Task: estimate the DFT (PBEsol) result for rhombohedral CuRh in R-3m, no. 166.
Answer: density of states within about 0.2 eV of the Fermi level 1.400 states/eV per atom and mean Fermi velocity 3.262 10⁵ m/s

Q: What does DFT (PBEsol) give for an ultrathin sheet of Sb4Se5S (ΔL/L0 = +1.6% along the in-plane direction orthogonal to a shortest lattice vector, other dimensions clamped)?
A: The electron affinity is 4.8 eV.

Task: estimate the DFT (r2SCAN) result for osbornite (TiN).
Answer: formation energy -2.0 eV per atom
When it is measured, the formation enthalpy is -336 kJ/mol (NaCl type, 298 K).

Task: estimate the DFT (PBEsol) result for Chevrel-phase LiMo6Se8 in R-3.
Answer: density of states within about 0.4 eV of the Fermi level 0.547 states/eV per atom

Q: What does MACE-MPA-0 (machine-learned potential) give for orthorhombic PtIrNbW in Pmm2, no. 25?
A: The shear modulus (Hill average) is 126.6 GPa, the Young's modulus (Hill average) is 334.4 GPa, the Poisson's ratio (Hill average) is 0.321, the longitudinal speed of sound in a polycrystal is 5.220 km/s, the transverse speed of sound in a polycrystal is 2.682 km/s and the elastic Debye temperature is 357.4 K.

Q: What does DFT-LDA give for orthorhombic NbCrLiO4 in Imma, no. 74?
A: The formation energy is -2.5 eV per atom.

Q: What does DFT (PBEsol) give for tetragonal BiScO2Se in I4mm, no. 107?
A: The lattice constant a is 3.723 Å, the lattice constant c is 11.77 Å, the density is 7.428 g/cm³ and the mean distance to the nearest neighbour is 2.348 Å.

Task: estimate the DFT (PBE) result for an ultrathin sheet of BiSnSbSe4 (remark: doubtful).
Answer: ionization energy 5.5 eV